Calculated properties

BaMoF5 (space group P212121) by r²SCAN+U shifted to the HSE06 gap → refractive index at 589 nm (along a) 1.64, refractive index at 589 nm (along b) 1.66, refractive index at 589 nm (along c) 1.66
V-W-Pt compound V4WPt5 (space group P4/mmm) by r2SCAN meta-GGA → states at Fermi level with spin-orbit coupling 0.76 per eV per atom, cohesive energy with spin-orbit coupling 5.73 eV/atom
hafnium chromium silicide (Hf2CrSi2) (space group C2/m) by r2SCAN meta-GGA → net moment 0.0 μB per atom
yttrium platinum silicide (Y3Pt4Si4) (space group Immm) by r2SCAN meta-GGA → permittivity at 633 nm (ε1) -1.2, permittivity at 633 nm (ε2) 10
niobium gallium arsenide (Nb5GaAs2) (space group I4/mcm) by r2SCAN meta-GGA → interband ε2 (0.5 eV) 66, interband ε2 (0.75 eV) 49, interband ε2 (1 eV) 44, interband ε2 (1.25 eV) 34, interband ε2 (1.5 eV) 32, interband ε2 (2 eV) 26
K2Pb2Se2S (space group C2/m) by r²SCAN + SOC → valence spin splitting 0.00 meV, valence spin splitting coefficient α 0.00 eV Å, conduction spin splitting 0.00 meV, conduction spin splitting coefficient α 0.00 eV Å
lithium technetium oxide (Li4TcO4) (space group P-1) by r2SCAN meta-GGA → energy of formation -2.0 eV per atom
Ho2UO6 (space group Immm) by HSE06 hybrid DFT (remark: 4f levels left out) → calculated least direct gap 3.16 eV, calculated band gap with spin-orbit coupling 2.94 eV, calculated least direct gap with spin-orbit coupling 3.05 eV